Calculated properties

[ωB97M-V/C-PCM//B3LYP-D4] aqueous-phase Ti–O bond breaking by the HF2⁻ anion in titanium silicate modeled by the TiF3-OSi(OH)3 cluster, plus 3 explicit H2O, etchant conc. 1 M, route beginning with attachment of the incoming group to the metal (remark: this method missed its lab check; includes the metal's uptake of water; the metal may hold too few waters; forms with a further bridge, which can be much lower, were left out): Gibbs energy of the reactant complex relative to the separated reactants (25 °C) = -72.7 kJ/mol, Gibbs energy of the first transition state relative to the separated reactants (Ti-F forms and H transfer, 25 °C) = -34.5 kJ/mol, Gibbs energy of the first intermediate relative to the separated reactants (with the bond whole and a new group other than water on the metal, 25 °C) = -86.9 kJ/mol, Gibbs energy of the second transition state relative to the separated reactants (Ti-F forms, 25 °C) = -52.2 kJ/mol, Gibbs energy of the second intermediate relative to the separated reactants (with the bond whole and a new group other than water on the metal, 25 °C) = -79.1 kJ/mol, Gibbs energy of the third intermediate relative to the separated reactants (with the bond whole and a new group other than water on the metal, 25 °C) = -105.5 kJ/mol
[ωB97M-V/SMD//B3LYP-D4] Ge-H bond oxidation by H2O2 in water (SiGe cluster model Ge(SiH3)(OH)2-H), 3 additional explicit water molecules, 1 M etchant, stepwise oxidation (remark: this method missed its lab check): Gibbs energy of the reactant complex relative to the separated reactants (25 °C) = 19.7 kJ/mol, Gibbs energy of the intermediate relative to the separated reactants (adduct, 25 °C) = 87.2 kJ/mol, Gibbs energy of the second transition state relative to the separated reactants (H-O forms, Ge-H breaks and O-O breaks, 25 °C) = 148.6 kJ/mol, Gibbs energy of the product complex relative to the separated reactants (25 °C) = -364.3 kJ/mol
[r²SCAN-D4/SMD//B3LYP-D4] water-phase oxidation of Ge-H in the SiGe model cluster Ge(SiH3)3-H by peroxyacetic acid with HF, microsolvated by 3 additional waters, 1 M etchant with its components preassociated, oxidation in a single step (remark: this method missed its lab check): Gibbs energy of the reactant complex relative to the separated reactants (25 °C) = 24.6 kJ/mol, Gibbs energy of the transition state relative to the separated reactants (Ge-O forms, H-O forms, Ge-H breaks and O-O breaks, 25 °C) = 63.6 kJ/mol, Gibbs energy of the product complex relative to the separated reactants (25 °C) = -327.4 kJ/mol
[ωB97M-V/SMD//B3LYP-D4] cleavage of the Ge-H bond of GeH(SiH3)2-H (a cluster model of SiGe) by HF2⁻ with NH4⁺ in aqueous solution, explicit solvation by 3 extra waters, 1 molar etchant in preassociated form, direct channel, not via an adduct (remark: this method missed its lab check): Gibbs energy of the reactant complex relative to the separated reactants (25 °C) = 26.4 kJ/mol, Gibbs energy of the transition state relative to the separated reactants (Ge-F forms, Ge-H breaks and H transfer, 25 °C) = 132.9 kJ/mol, Gibbs energy of the product complex relative to the separated reactants (25 °C) = 19.4 kJ/mol
[r²SCAN-D4/SMD//B3LYP-D4] splitting of the silicon–hydrogen bond of Si(SiH3)3–H (a cluster mimicking silicon) by HF dissolved in water, explicit solvation by 4 further H2O, 1 mol dm⁻³ etchant, by an associative mechanism (remark: this method missed its lab check): Gibbs energy of the reactant complex relative to the separated reactants (25 °C) = 29.2 kJ/mol, Gibbs energy of the intermediate relative to the separated reactants (adduct, 25 °C) = 82.0 kJ/mol, Gibbs energy of the second transition state relative to the separated reactants (Si-H breaks and H transfer, 25 °C) = 79.6 kJ/mol, Gibbs energy of the product complex relative to the separated reactants (25 °C) = -13.7 kJ/mol
[DLPNO-CCSD(T)/CBS//B3LYP-D4 plus ωB97M-V/SMD solvation] Cl2-mediated oxidation of the Si-Si bond of SiH3-SiH3 (cluster model for Si) in water, one-step oxidation, [etchant] = 1 M, 3 extra explicit H2O (remark: this method missed its lab check): Gibbs energy of the reactant complex relative to the separated reactants (25 °C) = 30.4 kJ/mol, Gibbs energy of the transition state relative to the separated reactants (Si-O forms, Si-Cl forms, Si-Si breaks, Cl-Cl breaks and 2 H transfers, 25 °C) = 101.4 kJ/mol, Gibbs energy of the product complex relative to the separated reactants (25 °C) = -349.6 kJ/mol
[ωB97M-V/C-PCM//B3LYP-D4] the aqueous cleavage of the Mo-O bond of MoO2(OH)-OMoO2OH (a cluster model of MoO3) by HF, 1 further explicit water, etchant at 1 mol/L, a path on which the metal first binds the new group (remark: this method missed its lab check; includes the metal's uptake of water; the metal may hold too few waters; forms with a further bridge, which can be much lower, were left out): Gibbs energy of the reactant complex relative to the separated reactants (25 °C) = 33.8 kJ/mol, Gibbs energy of the first transition state relative to the separated reactants (Mo-F forms and H transfer, 25 °C) = 27.5 kJ/mol, Gibbs energy of the intermediate relative to the separated reactants (with the bond whole and a new group other than water on the metal, 25 °C) = -27.9 kJ/mol, Gibbs energy of the product complex relative to the separated reactants (25 °C) = 26.3 kJ/mol
[r²SCAN-D4/SMD//B3LYP-D4] the aqueous cleavage of the Si-O bond of Si(OH)3-OSO2OH (a cluster model of SiO2 in sulfuric acid) by HO2⁻ (keeping its O-O bond), 3 further explicit waters, etchant at 1 mol/L, associative path (remark: this method missed its lab check): Gibbs energy of the reactant complex relative to the separated reactants (25 °C) = -127.3 kJ/mol, Gibbs energy of the first transition state relative to the separated reactants (Si-O forms, 25 °C) = -87.7 kJ/mol, Gibbs energy of the first intermediate relative to the separated reactants (adduct, 25 °C) = -93.5 kJ/mol, Gibbs energy of the second transition state relative to the separated reactants (2 H transfers, 25 °C) = -94.8 kJ/mol, Gibbs energy of the second intermediate relative to the separated reactants (adduct, 25 °C) = -94.9 kJ/mol, Gibbs energy of the third transition state relative to the separated reactants (Si-O breaks, 25 °C) = -83.8 kJ/mol
[LC-ωPBE-D3(BJ)/SMD//B3LYP-D4] the aqueous cleavage of the Ti-O bond of Ti(OSiH3)2(OH)-OSiH3 (a cluster model of a silicate of Ti) by H3PO4, 3 further explicit waters, etchant at 1 mol/L, a path on which the metal first binds the new group (remark: this method missed its lab check; includes the metal's uptake of water; the metal may hold too few waters; forms with a further bridge, which can be much lower, were left out): Gibbs energy of the reactant complex relative to the separated reactants (25 °C) = 0.3 kJ/mol, Gibbs energy of the first transition state relative to the separated reactants (Ti-O forms, 25 °C) = 27.1 kJ/mol, Gibbs energy of the first intermediate relative to the separated reactants (with the bond whole and a new group other than water on the metal, 25 °C) = -25.8 kJ/mol, Gibbs energy of the second intermediate relative to the separated reactants (with the bond whole and a new group other than water on the metal, 25 °C) = -6.4 kJ/mol, Gibbs energy of the product complex relative to the separated reactants (25 °C) = 0.3 kJ/mol
[DLPNO-CCSD(T)/CBS//B3LYP-D4 plus ωB97M-V/SMD solvation] the aqueous cleavage of the Si-O bond of Si(OH)3-OH by F⁻, 2 further explicit waters, etchant at 1 mol/L, associative path (remark: this method missed its lab check): Gibbs energy of the reactant complex relative to the separated reactants (25 °C) = -1.4 kJ/mol, Gibbs energy of the first transition state relative to the separated reactants (Si-F forms, 25 °C) = 19.8 kJ/mol, Gibbs energy of the intermediate relative to the separated reactants (adduct, 25 °C) = 10.5 kJ/mol, Gibbs energy of the second transition state relative to the separated reactants (Si-O breaks and H transfer, 25 °C) = 62.6 kJ/mol, Gibbs energy of the product complex relative to the separated reactants (25 °C) = 8.0 kJ/mol
[ωB97M-V/C-PCM//B3LYP-D4] the aqueous oxidation of the Si-Si bond of SiH(OH)-SiH2 in the ring SiH(OH)(SiH2)5 (a cluster model of amorphous silicon) by HO2⁻, 3 further explicit waters, etchant at 1 mol/L, multistep oxidation (remark: this method missed its lab check): Gibbs energy of the reactant complex relative to the separated reactants (25 °C) = -16.1 kJ/mol, Gibbs energy of the first transition state relative to the separated reactants (Si-O forms, 25 °C) = 16.6 kJ/mol, Gibbs energy of the intermediate relative to the separated reactants (adduct, 25 °C) = -11.7 kJ/mol, Gibbs energy of the second transition state relative to the separated reactants (Si-O forms, Si-Si breaks, O-O breaks and H transfer, 25 °C) = 7.6 kJ/mol, Gibbs energy of the product complex relative to the separated reactants (25 °C) = -533.3 kJ/mol
[ωB97M-V/SMD//B3LYP-D4] cleavage of the Si–O bond by aqueous H2F3⁻ in the Si(OH)F2-OSi(OH)3 cluster model of SiO2, explicit solvation by 3 further H2O, 1 mol dm⁻³ etchant, by an associative mechanism (remark: this method missed its lab check): Gibbs energy of the reactant complex relative to the separated reactants (25 °C) = -5.9 kJ/mol, Gibbs energy of the first transition state relative to the separated reactants (Si-F forms, 25 °C) = 16.0 kJ/mol, Gibbs energy of the first intermediate relative to the separated reactants (adduct, 25 °C) = -10.6 kJ/mol, Gibbs energy of the second transition state relative to the separated reactants (H transfer, 25 °C) = 0.1 kJ/mol, Gibbs energy of the second intermediate relative to the separated reactants (adduct, 25 °C) = -15.6 kJ/mol, Gibbs energy of the third transition state relative to the separated reactants (Si-F forms and H transfer, 25 °C) = 12.2 kJ/mol
[PBE0-D3(BJ)/SMD//B3LYP-D4] Si–Si bond cleavage by water in the Si cluster model SiH2(SiH3)-SiH3 in the aqueous phase, etchant at 1 mol/L, no additional explicit waters, direct adduct-free path (remark: this method missed its lab check): Gibbs energy of the reactant complex relative to the separated reactants (25 °C) = 10.0 kJ/mol, Gibbs energy of the transition state relative to the separated reactants (Si-O forms, Si-Si breaks and H transfer, 25 °C) = 176.7 kJ/mol, Gibbs energy of the product complex relative to the separated reactants (25 °C) = -28.8 kJ/mol
[PBE0-D3(BJ)/SMD//B3LYP-D4] the aqueous oxidation of the Ge-H bond of Ge(GeH3)F2-H (a cluster model of germanium) by peracetic acid, 3 further explicit waters, etchant at 1 mol/L, multistep oxidation (remark: this method missed its lab check): Gibbs energy of the reactant complex relative to the separated reactants (25 °C) = 26.5 kJ/mol, Gibbs energy of the intermediate relative to the separated reactants (adduct, 25 °C) = 41.2 kJ/mol, Gibbs energy of the second transition state relative to the separated reactants (H-O forms, Ge-H breaks, O-O breaks and H transfer, 25 °C) = 105.7 kJ/mol, Gibbs energy of the product complex relative to the separated reactants (25 °C) = -366.8 kJ/mol
[ωB97M-V/SMD//B3LYP-D4] Si–N bond rupture upon HF attack on the silicon nitride model compound Si(OH)3-NHSiH3 in aqueous media, 1 additional explicit water molecule(s), etchant 1 mol/L, associative pathway (remark: this method missed its lab check): Gibbs energy of the reactant complex relative to the separated reactants (25 °C) = 23.3 kJ/mol, Gibbs energy of the first transition state relative to the separated reactants (Si-F forms, 25 °C) = 61.7 kJ/mol, Gibbs energy of the intermediate relative to the separated reactants (adduct, 25 °C) = -18.3 kJ/mol, Gibbs energy of the second transition state relative to the separated reactants (Si-N breaks, 25 °C) = -14.3 kJ/mol, Gibbs energy of the product complex relative to the separated reactants (25 °C) = -36.1 kJ/mol
[LC-ωPBE-D3(BJ)/SMD//B3LYP-D4] the aqueous cleavage of the In-O bond of In(OH)2(H2O)-OZn(OH)(H2O)2 (a cluster model of an oxide of In, Ga, Zn or Sn, such as IGZO or ITO) by H2O2 (keeping its O-O bond), 3 further explicit waters, etchant at 1 mol/L, a path on which the metal first binds the new group (remark: this method missed its lab check; includes the metal's uptake of water; the metal may hold too few waters; forms with a further bridge, which can be much lower, were left out): Gibbs energy of the reactant complex relative to the separated reactants (25 °C) = -7.3 kJ/mol, Gibbs energy of the first transition state relative to the separated reactants (In-O forms, 25 °C) = 3.7 kJ/mol, Gibbs energy of the first intermediate relative to the separated reactants (with the bond whole and a new group other than water on the metal, 25 °C) = 0.7 kJ/mol, Gibbs energy of the second intermediate relative to the separated reactants (with the bond whole and a new group other than water on the metal, 25 °C) = -7.2 kJ/mol, Gibbs energy of the third transition state relative to the separated reactants (In-O breaks, 25 °C) = 29.7 kJ/mol, Gibbs energy of the product complex relative to the separated reactants (25 °C) = 6.2 kJ/mol
[ωB97M-V/SMD//B3LYP-D4] cleavage of the Si–O bond by aqueous OH⁻ in the Si(OSiH3)(OH)2-OSiH3 cluster model of SiO2, explicit solvation by 2 further H2O, 1 mol dm⁻³ etchant, by an associative mechanism (remark: this method missed its lab check): Gibbs energy of the reactant complex relative to the separated reactants (25 °C) = -26.9 kJ/mol, Gibbs energy of the first transition state relative to the separated reactants (Si-O forms and H transfer, 25 °C) = 26.6 kJ/mol, Gibbs energy of the intermediate relative to the separated reactants (adduct, 25 °C) = -11.8 kJ/mol, Gibbs energy of the second transition state relative to the separated reactants (Si-O breaks, 25 °C) = 16.2 kJ/mol, Gibbs energy of the product complex relative to the separated reactants (25 °C) = -23.7 kJ/mol
[LC-ωPBE-D3(BJ)/SMD//B3LYP-D4] aqueous cleavage of the Si-N bond of Si(OSiH3)(NH2)2-NHSiH3 (a cluster model of silicon oxynitride) by HO2⁻ (keeping its O-O bond), explicit solvation by 3 further H2O, 1 mol dm⁻³ etchant, by an associative mechanism (remark: this method missed its lab check): Gibbs energy of the reactant complex relative to the separated reactants (25 °C) = 13.0 kJ/mol, Gibbs energy of the first transition state relative to the separated reactants (Si-O forms, 25 °C) = 37.9 kJ/mol, Gibbs energy of the first intermediate relative to the separated reactants (adduct, 25 °C) = 10.3 kJ/mol, Gibbs energy of the second intermediate relative to the separated reactants (adduct, 25 °C) = 44.4 kJ/mol, Gibbs energy of the third transition state relative to the separated reactants (Si-N breaks, 25 °C) = 50.8 kJ/mol, Gibbs energy of the product complex relative to the separated reactants (25 °C) = -1.6 kJ/mol
[ωB97M-V/SMD//B3LYP-D4] aqueous oxidation of the Si-H bond of SiH2(NH2)-H (a cluster model of hydrogen-rich nitride or polysilazane) by peracetic acid, 3 additional explicit water molecules, 1 M etchant, stepwise oxidation (remark: this method missed its lab check): Gibbs energy of the reactant complex relative to the separated reactants (25 °C) = 20.9 kJ/mol, Gibbs energy of the intermediate relative to the separated reactants (adduct, 25 °C) = -22.6 kJ/mol, Gibbs energy of the second transition state relative to the separated reactants (H-O forms, Si-H breaks and O-O breaks, 25 °C) = 45.0 kJ/mol, Gibbs energy of the product complex relative to the separated reactants (25 °C) = -460.8 kJ/mol
[r²SCAN-D4/SMD//B3LYP-D4] Al–Sb bond oxidation in AlCl2(H2O)-SbH2 (AlSb cluster model) by aqueous Br2, one-step oxidation, [etchant] = 1 M, 3 extra explicit H2O (remark: this method missed its lab check; includes the metal's uptake of water; the metal may hold too few waters): Gibbs energy of the reactant complex relative to the separated reactants (25 °C) = -10.9 kJ/mol, Gibbs energy of the product complex relative to the separated reactants (25 °C) = -345.8 kJ/mol
[ωB97M-V/SMD//B3LYP-D4] HF-induced splitting of Ga(OH)F(H2O)-NHGa(OH)2(H2O) (GaN model cluster) at its Ga–N bond with H3O⁺ as co-reactant under aqueous conditions, 3 additional explicit water molecules, 1 M preassociated etchant, incoming ligand binds to the metal first (remark: this method missed its lab check; includes the metal's uptake of water; the metal may hold too few waters; forms with a further bridge, which can be much lower, were left out): Gibbs energy of the reactant complex relative to the separated reactants (25 °C) = -38.1 kJ/mol, Gibbs energy of the intermediate relative to the separated reactants (with the bond whole and a new group other than water on the metal, 25 °C) = -57.8 kJ/mol, Gibbs energy of the second transition state relative to the separated reactants (Ga-N breaks and H transfer, 25 °C) = 15.3 kJ/mol, Gibbs energy of the product complex relative to the separated reactants (25 °C) = -94.8 kJ/mol
[LC-ωPBE-D3(BJ)/SMD//B3LYP-D4] reaction Ge(GeH3)(OH)2-GeH3 + H2O (Ge-Ge cleavage, aqueous, Ge cluster model), etchant at 1 mol/L, no additional explicit waters, direct adduct-free path (remark: this method missed its lab check): Gibbs energy of the reactant complex relative to the separated reactants (25 °C) = 10.4 kJ/mol, Gibbs energy of the transition state relative to the separated reactants (Ge-O forms, Ge-Ge breaks and H transfer, 25 °C) = 182.5 kJ/mol, Gibbs energy of the product complex relative to the separated reactants (25 °C) = 3.7 kJ/mol
[r²SCAN-D4/SMD//B3LYP-D4] hydrolytic cleavage of the silicon–germanium bond of the SiGe model compound SiH2(OH)-GeH3 by H3O⁺ in aqueous acid, explicit solvation by 3 extra waters, 1 molar etchant, direct channel, not via an adduct (remark: this method missed its lab check; probably too high, as the hydronium must stay beside the bond): Gibbs energy of the reactant complex relative to the separated reactants (25 °C) = 27.0 kJ/mol, Gibbs energy of the first transition state relative to the separated reactants (Si-O forms, Si-Ge breaks and H transfer, 25 °C) = 126.3 kJ/mol, Gibbs energy of the intermediate relative to the separated reactants (with the bond broken and a new group on the center, 25 °C) = 103.8 kJ/mol, Gibbs energy of the product complex relative to the separated reactants (25 °C) = -48.3 kJ/mol
[r²SCAN-D4/SMD//B3LYP-D4] Ge-H bond oxidation by H2O2 with NH3 in aqueous solution, GeH(SiH3)2-H cluster model of SiGe, microsolvated by 3 additional waters, 1 M etchant with its components preassociated, oxidation in a single step (remark: this method missed its lab check): Gibbs energy of the reactant complex relative to the separated reactants (25 °C) = 29.4 kJ/mol, Gibbs energy of the transition state relative to the separated reactants (Ge-O forms, H-O forms, Ge-H breaks, O-O breaks and H transfer, 25 °C) = 99.0 kJ/mol, Gibbs energy of the product complex relative to the separated reactants (25 °C) = -324.3 kJ/mol
[r²SCAN-D4/SMD//B3LYP-D4] Ge–Ge bond scission in the Ge model cluster GeH2(GeH3)–GeH3 by F⁻(aq), explicit solvation by 6 extra waters, 1 molar etchant, direct channel, not via an adduct (remark: this method missed its lab check): Gibbs energy of the reactant complex relative to the separated reactants (25 °C) = 22.7 kJ/mol, Gibbs energy of the first intermediate relative to the separated reactants (with the bond broken and a new group on the center, 25 °C) = 133.4 kJ/mol, Gibbs energy of the second intermediate relative to the separated reactants (with the bond broken and a new group on the center, 25 °C) = 132.0 kJ/mol, Gibbs energy of the third transition state relative to the separated reactants (H transfer, 25 °C) = 138.0 kJ/mol, Gibbs energy of the product complex relative to the separated reactants (25 °C) = 58.6 kJ/mol
[LC-ωPBE-D3(BJ)/SMD//B3LYP-D4] aqueous cleavage of the Ge-Ge bond of Ge(OH)3-GeH3 (a cluster model of germanium) by HF with H3O⁺, 3 extra explicit H2O, [preassociated etchant] = 1 M, associative mechanism (remark: this method missed its lab check): Gibbs energy of the reactant complex relative to the separated reactants (25 °C) = 16.8 kJ/mol, Gibbs energy of the first transition state relative to the separated reactants (Ge-F forms and 2 H transfers, 25 °C) = 44.0 kJ/mol, Gibbs energy of the first intermediate relative to the separated reactants (adduct, 25 °C) = 22.0 kJ/mol, Gibbs energy of the second transition state relative to the separated reactants (Ge-Ge breaks and 2 H transfers, 25 °C) = 195.1 kJ/mol, Gibbs energy of the second intermediate relative to the separated reactants (with the bond broken and a new group on the center, 25 °C) = 195.3 kJ/mol, Gibbs energy of the product complex relative to the separated reactants (25 °C) = 17.0 kJ/mol
[ωB97M-V/SMD//B3LYP-D4] Si–N bond rupture upon NH3 attack on the silicon nitride model compound Si(OH)3-NH2 in aqueous media, explicit solvation by 3 further H2O, 1 mol dm⁻³ etchant, by an associative mechanism (remark: this method missed its lab check): Gibbs energy of the reactant complex relative to the separated reactants (25 °C) = 14.7 kJ/mol, Gibbs energy of the first transition state relative to the separated reactants (Si-N forms, 25 °C) = 50.2 kJ/mol, Gibbs energy of the intermediate relative to the separated reactants (adduct, 25 °C) = 33.5 kJ/mol, Gibbs energy of the second transition state relative to the separated reactants (Si-N breaks, 25 °C) = 50.8 kJ/mol, Gibbs energy of the product complex relative to the separated reactants (25 °C) = 0.4 kJ/mol
[r²SCAN-D4/SMD//B3LYP-D4] aqueous-phase Si–O bond cleavage by H2O in a Si(CH3)3-OH cluster model of low-k organosilicate glass, direct reaction in pure water with 3 more waters included explicitly, no intermediate adduct (remark: this method missed its lab check): Gibbs energy of the reactant complex relative to the separated reactants (25 °C) = 13.1 kJ/mol, Gibbs energy of the transition state relative to the separated reactants (Si-O forms, Si-O breaks and 4 H transfers, 25 °C) = 144.3 kJ/mol, Gibbs energy of the product complex relative to the separated reactants (25 °C) = 11.6 kJ/mol
[r²SCAN-D4/SMD//B3LYP-D4] aqueous etching reaction in which HF acts with HCl to split the Si–N bond of SiH(OH)2-NHSiH3 (a model cluster for Si3N4), 3 extra explicit H2O, [preassociated etchant] = 1 M, associative mechanism (remark: this method missed its lab check): Gibbs energy of the reactant complex relative to the separated reactants (25 °C) = 6.2 kJ/mol, Gibbs energy of the first transition state relative to the separated reactants (Si-F forms and H transfer, 25 °C) = 24.5 kJ/mol, Gibbs energy of the intermediate relative to the separated reactants (adduct, 25 °C) = -26.5 kJ/mol, Gibbs energy of the second transition state relative to the separated reactants (Si-N breaks, 25 °C) = -21.0 kJ/mol, Gibbs energy of the product complex relative to the separated reactants (25 °C) = -73.9 kJ/mol
[ωB97M-V/SMD//B3LYP-D4] the aqueous cleavage of the Ge-Ge bond of Ge(OH)2F-GeH3 (a cluster model of germanium) by HF2⁻, 3 further explicit waters, etchant at 1 mol/L, associative path (remark: this method missed its lab check): Gibbs energy of the reactant complex relative to the separated reactants (25 °C) = 17.2 kJ/mol, Gibbs energy of the first intermediate relative to the separated reactants (adduct, 25 °C) = 8.4 kJ/mol, Gibbs energy of the second transition state relative to the separated reactants (Ge-F forms and 2 H transfers, 25 °C) = 62.3 kJ/mol, Gibbs energy of the second intermediate relative to the separated reactants (adduct, 25 °C) = 24.4 kJ/mol, Gibbs energy of the third transition state relative to the separated reactants (Ge-Ge breaks, 25 °C) = 132.4 kJ/mol, Gibbs energy of the third intermediate relative to the separated reactants (with the bond broken and a new group on the center, 25 °C) = 116.0 kJ/mol
[LC-ωPBE-D3(BJ)/SMD//B3LYP-D4] aqueous cleavage of the Si-O bond of Si(CH=CH2)(CH3)2-OSiH3 (a cluster model of a silylated oxide or low-k film) by H3PO4, explicit solvation by 3 extra waters, 1 molar etchant, direct channel, not via an adduct (remark: this method missed its lab check): Gibbs energy of the reactant complex relative to the separated reactants (25 °C) = 24.3 kJ/mol, Gibbs energy of the transition state relative to the separated reactants (Si-O forms, Si-O breaks and 3 H transfers, 25 °C) = 94.8 kJ/mol, Gibbs energy of the product complex relative to the separated reactants (25 °C) = 14.8 kJ/mol
[DLPNO-CCSD(T)/CBS//B3LYP-D4 plus ωB97M-V/SMD solvation] neutral Al–N bond hydrolysis in Al(OH)2(H2O)–NH2 (AlN cluster model) in water, hydrolysis in pure water, 3 additional explicit water molecules (remark: this method missed its lab check; includes the metal's uptake of water; the metal may hold too few waters): Gibbs energy of the reactant complex relative to the separated reactants (25 °C) = 11.7 kJ/mol, Gibbs energy of the transition state relative to the separated reactants (Al-N breaks, 25 °C) = 39.7 kJ/mol, Gibbs energy of the product complex relative to the separated reactants (25 °C) = -3.2 kJ/mol